amorphous HfO2 surface with an OH density of 6.7 nm⁻², reaction [C2H5O]* + Hf(NEtMe)4 → NEtMe* + [C2H5O]Hf(NEtMe)3 (Hf(NEtMe)4 = tetrakis(ethylmethylamido)hafnium) at a full inhibitor layer of ethanol (bound by EtOH + OH* → C2H5O* + H2O; 5.9 per nm²), lateral cell area: 1.19 nm² / optB88-vdW//r2SCAN+rVV10 (remark: not checked against measurements; one patch of a glass that a learned potential made) / E(adsorbed products) − E(separated reactants) -0.54 eV / energy of the separated products relative to the separated reactants 0.36 eV
Ru (0001), bare, reaction Ru(EtCp)2 → C14H17Ru* + H* (by C-H scission; Ru(EtCp)2 = bis(ethylcyclopentadienyl)ruthenium) at a full inhibitor layer of butyl(dimethylamino)dimethylsilane (bound by SiMe2(nBu)(NMe2) → SiC8H20N* + ½ H2; 1.9 per nm²), lateral cell area: 1.57 nm² / r2SCAN+rVV10 (remark: not checked against measurements; the inhibitors move aside, over an unknown barrier) / E(adsorbed products) − E(separated reactants) -0.48 eV
clean TiN(100), reaction [C6H6N]* + WOCl4 → Cl* + [C6H6N]WOCl3 at a full inhibitor layer of aniline (bound by aniline → C6H6N* + ½ H2; 4.5 per nm²), lateral cell area: 1.78 nm² / rev-vdW-DF2//r2SCAN+rVV10 (remark: not checked against measurements; other bonds change too) / energy of the separated products relative to the separated reactants 0.42 eV
Mo(110) with a (2×1) array of threefold-coordinated O adatoms at a coverage of 0.5 ML, reaction [C6H6N]* + MoO2Cl2 → Cl* + [C6H6N]MoO2Cl at a full inhibitor layer of aniline (bound by aniline → C6H6N* + ½ H2; 3.9 per nm²), lateral cell area: 1.82 nm² / r2SCAN+rVV10 (remark: not checked against measurements) / E(adsorbed products) − E(separated reactants) -0.43 eV / energy of the separated products relative to the separated reactants 0.21 eV
amorphous SiO2 surface with an OH density of 4.1 nm⁻², reaction O-H* + Hf(NMe2)4 → O-Hf(NMe2)3* + HNMe2 (Hf(NMe2)4 = tetrakis(dimethylamido)hafnium) at a full inhibitor layer of (dimethylamino)dimethyl(octyl)silane (bound by SiMe2(nOct)(NMe2) + H* → SiC10H23* + C2H7N; 2.8 per nm²), lateral cell area: 1.45 nm² / HSE06-D3(BJ)//r2SCAN+rVV10 (remark: not checked against measurements; one patch of a glass that a learned potential made; the slab has a lower form) / E(adsorbed products) − E(separated reactants) 1.98 eV
amorphous MoO3 with 4.1 OH/nm² (model of the native oxide on Mo), reaction O-[C3H9Si]* + MoCl5 → O-MoCl4* + [C3H9Si]Cl at a full inhibitor layer of (dimethylamino)trimethylsilane (bound by SiMe3(NMe2) + H* → SiC3H9* + C2H7N; 2.7 per nm²), lateral cell area: 1.46 nm² / rev-vdW-DF2//r2SCAN+rVV10 (remark: not checked against measurements; one patch of a glass that a learned potential made) / E(adsorbed products) − E(separated reactants) 0.47 eV / energy of the separated products relative to the separated reactants 0.10 eV
amorphous WO3 with 4.1 OH per nm² (a model of tungsten's native oxide), reaction [C4H9O3P]H* + Hf(NMe2)4 → [C4H9O3P]Hf(NMe2)3* + HNMe2 (Hf(NMe2)4 = tetrakis(dimethylamido)hafnium) at a full inhibitor layer of butylphosphonic acid (bound by BuPO3H2 + OH* → PC4H10O3* + H2O; 1.4 per nm²), less one molecule per cell,, 1.46 nm² cell / HSE06-D3(BJ)//r2SCAN+rVV10 (remark: not checked against measurements; its electronic state is in doubt; may be too low, as electrons probably enter the slab's coarsely sampled conduction band; one patch of a glass that a learned potential made) / E(adsorbed products) − E(separated reactants) -2.82 eV / energy of the separated products relative to the separated reactants -1.86 eV
bare W(110), reaction Al(iBu)3 → Al(iBu)2* + iBu* (Al(iBu)3 = triisobutylaluminium) at a full inhibitor layer of (dimethylamino)trimethylsilane (bound by SiMe3(NMe2) → SiC5H14N* + ½ H2; 2.0 per nm²), less one molecule per cell,, 1.48 nm² cell / r2SCAN+rVV10 (remark: not checked against measurements) / E(adsorbed products) − E(separated reactants) -2.11 eV
(110) face of silicon in which every outermost atom carries one hydrogen atom, reaction Si-H* + RuCp2 → Si-Ru(C5H5)* + CpH (RuCp2 = bis(cyclopentadienyl)ruthenium), lateral cell area: 1.25 nm² / r2SCAN+rVV10 (remark: not checked against measurements; the gaseous product is hardly bound there) / E(adsorbed products) − E(separated reactants) 1.65 eV
bare Cu(110), reaction MoO2Cl2 → MoO2Cl* + Cl* at a full inhibitor layer of (dimethylamino)trimethylsilane (bound by SiMe3(NMe2) → SiC5H14N* + ½ H2; 1.9 per nm²), less one molecule per cell,, 1.08 nm² cell / optB88-vdW//r2SCAN+rVV10 (remark: not checked against measurements) / E(adsorbed products) − E(separated reactants) -2.36 eV
a-Si3N4 with 4.3 NH2/nm² and 4.3 NH/nm², reaction N-H* + Rh(acac)3 → N-Rh(acac)2* + Hacac (Rh(acac)3 = tris(acetylacetonato)rhodium), lateral cell area: 2.33 nm² / r2SCAN+rVV10 (remark: not checked against measurements; its edge-sharing tetrahedra may be unusually reactive; one patch of a glass that a learned potential made; the slab has a lower form) / E(adsorbed products) − E(separated reactants) -0.13 eV / energy of the separated products relative to the separated reactants 1.22 eV / E_des of the gaseous product 1.35 eV
bare TaN(100) (cubic, distorted), reaction HfCp(OMe)3 → Hf(C5H5)(OMe)2* + OMe* (HfCp(OMe)3 = (cyclopentadienyl)trimethoxohafnium), lateral cell area: 1.54 nm² / optB88-vdW//r2SCAN+rVV10 (remark: not checked against measurements; a structure isn't fully relaxed; its electronic state is in doubt; the ideal slab's distortion is peculiar to this cell) / ΔE, separated reactants → adsorbed products, annealed surface -3.25 eV